DFT results

| formula | case | method | remark | in-plane IR intensity per cell (x + y) [km/mol] |
|---|---|---|---|---|
| Si(001)-(2×1) slab with the remaining surface sites passivated by hydrogen | band of the wag of SiH2 bonded to two Si (mixed with the bend of SiH bonded to Cl and two Si; one mode per cell) at the reacting site before the step Cl* + H* → HCl(g) (with one atom from each of two neighbouring top atoms that aren't dimerised (SiH-Cl and SiH-H); each site atom also has an outer H), simulation cell of 2.4 nm² | PBEsol | not checked against measurements; rough, from few k-points | 1300 |